First-principles data

amorphous mixed oxide of indium, gallium and zinc in the atomic proportions 2:1:3, O atom (bonded to 2 In and 1 Zn; 3.09 Å from the defect) at interstitial H (charge -1; as H on metal; nearest metals Zn at 1.6 Å, Zn at 1.9 Å, Zn at 2.1 Å, Zn at 2.3 Å and Zn at 3.0 Å) | HSE06 on r2SCAN geometries (remark: such values missed their lab check; a learned potential made the glass; usually not the lowest form at this charge) | quadrupole coupling C_Q of ¹⁷O: 4.42 MHz
cubic CdS in F-43m, Cl interstitial defect (Cl_i) | r2SCAN with HSE06 band edges (remark: a lower state may be missing) | highest stable charge: 1 e | lowest stable charge: -1 e